r²SCAN+rVV10 gives Cs6PtSeI2 (space group P4mm) (species: Cs, start: crystal) (remark: the crystal is unstable) an energy to give off solid Cs of -0.41 eV per Cs atom.